With r²SCAN, we obtain for cubic ZrC (zirconium(IV) carbide) in Fm-3m ((111)[11-2] shear loading, all other σ_ij = 0) a length of the most stretched Zr–C bond at 0% shear strain of 2.356 Å, a length of the most stretched Zr–C bond at 1.4% shear strain of 2.364 Å, a length of the most stretched Zr–C bond at 3.5% shear strain of 2.376 Å, a length of the most stretched Zr–C bond at 7% shear strain of 2.399 Å, a length of the most stretched Zr–C bond at 10.5% shear strain of 2.423 Å and a length of the most stretched Zr–C bond at 14% shear strain of 2.450 Å.